compound; symmetry; case; functional; theoretical energy gap [eV]
HfPt2S8Sn; P2/m; ε_biax = -2% in the (001) plane; HSE06; 0.7